monoclinic GdGa₂AlO₆ (Cm)
functional: DFT-PBEsol
electron effective mass: 0.34 mₑ